Calculated properties

O<sub>7</sub>Sc<sub>2</sub>Ti<sub>2</sub> [C2/m] was studied in r2SCAN, where its Ti–O nearest-neighbor distance equals 1.80 Å and its Sc–O nearest-neighbor distance equals 2.05 Å.
Within r²SCAN+U, Fe<sub>2</sub>MgO<sub>4</sub> [Cmcm] is found to have a Fe–O nearest-neighbor distance of 1.94 Å and a Mg–O nearest-neighbor distance of 2.05 Å.
ordered inverse spinel Mg<sub>2</sub>O<sub>4</sub>Sn [P4<sub>1</sub>22] was studied in r2SCAN, where its Mg–O nearest-neighbor distance equals 1.98 Å and its Sn–O nearest-neighbor distance equals 2.03 Å.
Within r2SCAN, F<sub>11</sub>PrZr<sub>2</sub> [Ibam] is found to have a Zr–F nearest-neighbor distance of 2.03 Å and a Pr–F nearest-neighbor distance of 2.39 Å.